## MgZnO2 in space group Pmc2₁ doped to 1.3×10²¹ cm⁻³ with Mo on the Zn sublattice (6.25% of sites), ordered alloy, periodic array of neutral dopants, at the undoped r2SCAN lattice, site symmetry 1, no spin-orbit coupling
HSE06 on r2SCAN geometries results
remark: not checked against measurements
calculated intrinsic band gap of the host material: 3.844 eV

## bixbyite diindium trioxide, defect pair of a Mg substitutional on In and a Sn substitutional on In, charge +1, spin 1/2, on the In site with 6 O at a mean 2.18 Å and the In site with 6 O at a mean 2.19 Å, about C1 symmetry, nucleus: Sn with 6 O at 2.06 to 2.10 Å, part of the defect, 5.13 Å from the atom with the most spin
PBEsol on HSE06 geometries results
remark: the isotropic part lacks core polarization
a_iso(¹¹⁹Sn): 6.26 MHz
anisotropic ¹¹⁹Sn hyperfine coupling constant b (A∥ = a + 2b): -0.28 MHz

## Ge-doped ZnO (P63mc, 2.78% of Zn sites substituted, 1.2×10²¹ cm⁻³), periodic impurity array (q = 0), undoped r2SCAN latt. params., site sym. 3m
DFT (r2SCAN) results
remark: not checked against measurements; another form is close in energy, and other methods may prefer it
average linear lattice strain if the cell were allowed to relax: 0.268 %

## W substituting for Ti at the coincidence interface of C54 TiSi2(001) with Ta-terminated WC-type TaN(0001), one solute atom per 1.38 nm², matched at 7:19 surface cells, rotated by 4.2°, TaN strained by -1.2% and -1.8%, with a the shortest axis and c the longest
DFT (r2SCAN) results
remark: not checked against measurements; an idealized interface, with no sites tried inside the TaN; the host has moments that may be an artifact
E_seg,min (from a substitutional site in bulk TiSi2, negative if bound): -0.09 eV

## TaSi2 (space group P6222), free-standing 0.78 nm thick (10-10) film, 11 atomic layers, both faces Si-terminated and cut 0.66 Å above the next Si layer, 300 K, current along [0001]
PBEsol on rescaled r2SCAN geometries results
remark: not checked against measurements
ballistic electrical conductance per unit transverse length: 3.54 G₀/nm
ballistic conductance per unit cross-sectional area: 0.352 ×10¹⁵ S/m²
ratio of ballistic conductance per cross-sectional area to that of the bulk: 1.02
conductivity relative to bulk at the same constant relaxation time: 0.504

## indium gallium zinc oxide (space group P2/m), defect pair of a W substitutional on In and a Zn antisite on the Ga site, with an ordered cation distribution, In sublattice site surrounded by 6 O at 2.19 Å on average, net spin moment 1 μB when the charge is +1 and 2 μB when it is 0, in a metastable geometry when it is +1
DFT (r2SCAN) results
remark: one charge would lose its carrier to a band; from an extrapolated curve; such values missed their lab check
reorganization energy in charge state 0, from the optimized geometry of charge state +1: 0.73 eV
mean number of phonons emitted (Huang–Rhys factor) on relaxing in charge state 0 from the charge +1 geometry: 16

## the reaction CH3N(CH)CHCH* → CH3NCH* + C2H2* on Co/Si-terminated CoSi2(110)
RPBE//rev-vdW-DF2 results
remark: not checked against measurements
reaction energy relative to isolated adsorbed species, without coadsorbate interactions: -0.26 eV

## clean gold (111) surface, ordered monolayer of the alkyne C14H26 (R-C≡CH → RCC* + ½ H2, R = dodecyl), grafting density 3.92 molecules/nm², 2 per simulation cell
r2SCAN+rVV10 on rev-vdW-DF2 geometries results
remark: this kind of calculation missed its lab check; such changes were mostly too negative; without the herringbone reconstruction
work function shift ΔΦ on coating: -1.91 eV

## θ-Al2O3 (space group C2/m), Mg on Al's site next to interstitial H, charge +1, spin 1/2, on the Al site with 6 O at a mean 1.93 Å, about C1 symmetry, nucleus: Al with 6 O at 1.87 to 1.98 Å, 1.98 Å from the atom with the most spin
PBEsol on HSE06 geometries results
remark: HSE06, which gave the structure, may spread the hole too far; the isotropic part lacks core polarization
²⁷Al Fermi contact coupling A_iso: -10.6 MHz
²⁷Al dipolar hyperfine coupling b (A∥ = a_iso + 2b): 0.47 MHz

## transition state 2 in the aqueous-phase scission of the Ge-Ge bond of GeH2(GeH3)-GeH3, a cluster model of Ge, by the OH⁻ anion, 2 further explicit waters, etchant at 1 mol/L, direct path with no adduct; at this point: H transfer
B3LYP-D4/C-PCM results
Ge-Ge bond distance (bond to the leaving group): 4.180 Å
imag. freq. (abs. value): 1319 cm⁻¹

## non-crystalline Ga-Zn oxide of metal composition Ga:Zn = 1:2, O atom (bonded to 2 Ga and 2 Zn at 1.89 to 2.07 Å), defect-free, melt-quenched sample 5
DFT (r2SCAN) results
remark: such values missed their lab check; a learned potential made the glass
C_Q (e²qQ/h) of ¹⁷O: 2.46 MHz
asymmetry parameter of the nuclear quadrupole interaction: 0.87

## monoclinic hafnium(IV) oxide (space group P21/c), defect pair of a S substitutional on O and a Si substitutional on Hf, charge 0, on the O site with 4 Hf at 2.14 to 2.25 Å, atom: Si with 4 O at 1.67 to 1.84 Å and 1 S at 2.20 Å, part of the defect
PBEsol ΔSCF on r2SCAN geometries results
remark: such values missed their lab check; the frozen core may make Si's shifts 10 to 20% too large
Si 2p core-level binding energy shift relative to substitutional Si on the Hf site in charge state 0: -0.28 eV

## aluminium nitride (space group P63mc), substitutional Cd on the Al site at a pure-edge threading dislocation (b = a), Burgers vector 1/3⟨11-20⟩, line along [0001], glide plane (1-100), core structure: 4 ring, one defect per 10.0 Å of line
DFT (r2SCAN) results
distance between Cd and its closest neighboring atom at the core, charge -1: 2.32 Å
net atomic charge of Cd at the dislocation core from Löwdin population analysis, charge state -1: 1.53 e
distance from the dislocation core center to the most stable site, q = -1: 0.5 Å
excess Voronoi volume of its most stable site in the clean dislocation core, for charge state -1: 8.5 %

## iridium monosilicide (space group Pnma), interstitial Ge diffusion, short axis b, intermediate axis a, long axis c
DFT (r2SCAN) results
QTAIM (Bader) net atomic charge of Ge at the saddle point: 0.32 e
magnetic moment of Ge at the transition state: 0 μ_B
relaxation volume at the saddle point: 19.2 Å3
shortest Ge-Si interatomic distance at the saddle point: 2.33 Å
shortest Ge-Ir interatomic distance at the saddle point: 2.44 Å

## amorphous In-Ga-Zn oxide (In:Ga:Zn = 1:4:1), O atom (bonded to 2 In, 1 Ga and 1 Zn; 2.81 Å from the defect) at interstitial H (charge +1; as a hydroxyl; nearest metals Ga at 2.4 Å, Zn at 2.5 Å, In at 2.6 Å, In at 2.8 Å and Zn at 3.4 Å)
DFT (r2SCAN) results
remark: such values missed their lab check; a learned potential made the glass
C_Q (e²qQ/h) of ¹⁷O: 3.82 MHz
asymmetry parameter of the nuclear quadrupole interaction: 0.49

## Si–O bond cleavage in SiH(OH)2–OSiH3 (hydrogen silsesquioxane cluster model) by HF with H3O⁺ in aqueous solution, 3 extra explicit H2O, [preassociated etchant] = 1 M, associative mechanism
DLPNO-CCSD(T)/CBS//B3LYP-D4 plus ωB97M-V/SMD solvation results
remark: this method missed its lab check
reactant-complex free energy at 25 °C, referenced to the free reactants: 24.3 kJ/mol

## ruthenium monosilicide (space group Pm-3m), Be diffusion by exchange with a vacancy, substitutional on the Si site, paired with V_Si
RPBE on r2SCAN geometries results
remark: not checked against measurements; activation energies built on it missed their lab check
barrier to long-range 3D migration: 1.87 eV
maximum saddle-point energy of the dopant-moving jumps, with the lowest dopant–vacancy pair as zero: 1.26 eV

## wolfram (space group Im-3m), kink in a step parallel to the [-111] direction on the (211) facet, 9-fold coordinated W site (neighbors within 3.28 Å) on vicinal (15 5 8) with 10.7 Å wide terraces and a kink–kink distance of 8.2 Å, no reconstruction
DFT-PBEsol results
outward relaxation perpendicular to the vicinal surface relative to the bulk-terminated position: -0.13 Å
average bond length change relative to bulk: -1.9 %
occupied d-band center relative to the Fermi level: -2.28 eV

## gaseous NbF4(NEtMe), name: (ethylmethylamido)tetrafluoroniobium
G0W0@ωB97X-D3(BJ)//ωB97X-D3(BJ) results
remark: not checked against measurements
EB of occupied level 19 (numbered from the HOMO, degenerate levels grouped): 20.4 eV
EB of occupied level 20 (numbered from the HOMO, degenerate levels grouped): 22.8 eV
EB of occupied level 21 (numbered from the HOMO, degenerate levels grouped): 25.0 eV
EB of occupied level 22 (numbered from the HOMO, degenerate levels grouped): 28.6 eV
EB of occupied level 23 (numbered from the HOMO, degenerate levels grouped): 35.0 eV
EB of occupied level 24 (numbered from the HOMO, degenerate levels grouped): 35.9 eV

## amorphous In-Ga oxide (In:Ga = 2:1), O atom (neighbours Ga at 1.88 Å (which has 4 O), Ga at 1.91 Å (4 O), In at 2.30 Å (6 O), In at 2.34 Å (6 O); 3.99 Å from the defect) at an O vacancy holding one H (charge +1; as H on metal; the missing O was bonded to 3 In and 1 Ga; nearest metals In at 2.2 Å, In at 2.2 Å, In at 2.2 Å, Ga at 2.3 Å and Ga at 4.0 Å)
LAK ΔSCF on r2SCAN geometries results
remark: not checked against measurements; a learned potential made the glass; without the cell's charged background, about 0.2 eV higher per unit of positive charge
O 1s chemical shift in binding energy, referenced to the average of all O sites in the defect-free film: 0.50 eV

## surface reaction MoOCl3_ads → MoOCl2_ads + Cl_ads on Mo(110) with 8.0 × 10¹⁴ cm⁻² of preadsorbed Cl, cell cross-section 1.12 nm^2
rev-vdW-DF2 results
remark: the barrier may be too high, as the path starts above the reactants' lowest state
transition-state Mo–Cl bond length for the bond being broken: 2.81 Å
magnitude of the imaginary vibrational wavenumber at the saddle point, slab kept rigid: 102 cm⁻¹
Bader charge on the adsorbate in the transition state (net): -0.82 e
ZPE correction to Ea,fwd: -0.03 eV

## otherwise adsorbate-free GaN(10-10) surface, reaction H2(g) + C2H5* → H* + C2H6(g) (exchange with a surface group; the molecule's H atom bonds to the surface group's C atom, and the rest of the molecule stays on the surface) at a surface Ga atom, neighbouring N site occupied by H, cell area 1.32 nm²
r2SCAN+rVV10 results
transition-state interatomic distance of the H–C bond made in the reaction: 1.46 Å
TS bond length of the H–H bond that is cleaved: 1.00 Å
R(Ga-C) in the transition-state geometry, bond broken: 2.16 Å
lower bound on the imaginary frequency of the transition state: 928 cm⁻¹

## Mo(NH3)P(PF3)4 adsorbate on the mixed molybdenum/nitrogen termination of beta-Mo2N(001)
optB88-vdW//rev-vdW-DF2 results
remark: the same calculation in rev-vdW-DF2 missed its lab check
reaction energy of formation from solid molybdenum and the gases HF, PH3, NH3 and H2: -12.84 eV

## a-HfO2 on a-InGa3Zn2O8, Ga atom (bonded to 3 O at 1.83 to 1.84 Å and 1 N at 1.87 Å; bonded to the added N; 6.8 Å into the amorphous InGa3Zn2O8 from the interface) at N on O's site with added H (charge 0; 4.9 Å into the amorphous InGa3Zn2O8 from the interface) in a stack
HSE06 ΔSCF results
remark: atoms' shifts narrowly missed their lab check; one small model of the interface; includes a wider rearrangement of the stack
Ga 2p core-level shift relative to the same atom in the defect-free structure: -0.72 eV

## periclase (magnesium monoxide), defect pair of a Ga substitutional on Mg and an O vacancy, most stable geometry for each charge state
DFT (r2SCAN) results
remark: not checked against measurements
minimum principal component of the elastic dipole tensor, charge state -1, Fermi level at the valence band maximum (positive for expansion): 12.7 eV
intermediate principal value of the elastic dipole tensor (positive = expansive) for charge state -1, Fermi level at the VBM: 15.6 eV
most positive principal value of the elastic dipole tensor for charge state -1, Fermi level pinned at the VBM (positive for an expansive defect): 15.6 eV

## amorphous In-Ga-Zn oxide (In:Ga:Zn = 5:1:3), In atom (bonded to 6 O at 2.14 to 2.46 Å), defect-free, quenched sample 5
DFT (r2SCAN) results
remark: such values missed their lab check, which had only other elements; a learned potential made the glass
QCC C_Q for In-115: 143 MHz
asymmetry parameter of the nuclear quadrupole interaction: 0.83

## amorphous In-Zn oxide (In:Zn = 1:3), O atom (bonded to 1 In and 3 Zn; 3.53 Å from the defect) at interstitial H (charge -1; as H on metal; nearest metals Zn at 1.6 Å, In at 1.9 Å, Zn at 2.7 Å, Zn at 3.0 Å and Zn at 3.1 Å)
DFT (r2SCAN) results
remark: such values missed their lab check; a learned potential made the glass; usually not the lowest form at this charge
C_Q (e²qQ/h) of ¹⁷O: -1.98 MHz
asymmetry parameter of the nuclear quadrupole interaction: 0.58

## •N≡Ga3 dangling bond with an added H, near the interface of Si3N4 on polar-face GaN, 1.1 Å deep in GaN, interface 2, N-face (000-1) GaN/Si3N4
DFT (r2SCAN) results
remark: one site in one model; a lower structure may be missing; not checked against measurements
H binding energy (positive if bound) relative to interstitial H 4.9 Å into GaN, Fermi level at the GaN VBM: 1.69 eV
binding energy (positive if bound) relative to interstitial H 4.9 Å into the GaN, Fermi level at mid-gap of GaN: 2.56 eV
binding energy of H (positive for bound) referenced to the H interstitial 4.9 Å deep in GaN, EF at the conduction-band minimum of GaN: 2.56 eV

## Sc(Me-amd)3 adsorbed on Al/Sc-terminated Al3Sc(111) precovered with 2.5 CH3CH(CH2)CH3 per nm², 2.03 nm² cell, Me-amd: N,N'-dimethylacetamidinate
rev-vdW-DF2 results
remark: this method missed its lab check on clean surfaces
adsorption energy E_ads (negative = bound): -1.86 eV
adsorption energy penalty vs. the clean surface (positive = weaker binding): 0.75 eV

## tin at a Σ3 (112)[1-10] symmetrical tilt grain boundary in face-centered cubic iridium, substitutional (Ir replaced), solute loading 1.38 atoms per nm²
PBEsol + Landauer transport results
remark: the same calculation in r2SCAN missed its lab check on pure metals' clean boundaries; may not be converged
additional specific resistance due to the solute: 0.060 fΩ m²
resistance-area product: 0.622 fΩ m²
electron reflection coefficient R (mean): 55.6 %
specific Landauer conductance (per unit area): 0.8933 ×10¹⁵ S/m²

## clean cobalt (0001) surface, ordered monolayer of the phosphonic acid C18H39O3P (R-PO(OH)2 → RPO3H* + ½ H2, R = octadecyl), grafting density 3.81 molecules/nm², 1 per simulation cell
optB88-vdW on rev-vdW-DF2 geometries results
remark: not checked against measurements
energy change per molecule on reaction of the gas with the uncoated surface (negative if energy is released): -3.79 eV

## gaseous PbF, name: lead monofluoride
G0W0@ωB97X-D3(BJ)//ωB97X-D3(BJ) results
remark: not checked against measurements
EB of occupied level 1 (numbered from the HOMO, degenerate levels grouped): 7.0 eV
EB of occupied level 2 (numbered from the HOMO, degenerate levels grouped): 12.0 eV
EB of occupied level 3 (numbered from the HOMO, degenerate levels grouped): 12.3 eV
EB of occupied level 4 (numbered from the HOMO, degenerate levels grouped): 12.7 eV
EB of occupied level 5 (numbered from the HOMO, degenerate levels grouped): 13.0 eV
EB of occupied level 6 (numbered from the HOMO, degenerate levels grouped): 16.1 eV